First-principles data

Within GGA-PBEsol, CuZr in Cmcm (+3% uniaxial strain along [001], other dimensions held) is found to have a theoretical band gap of 0.00 eV.